Calculated properties

Compound, Space group, Functional, Highest spin magnetic moment among all atomic sites [μ_B]
Cu1 O6 Ta2, Imm2, GGA-PBEsol, 0.577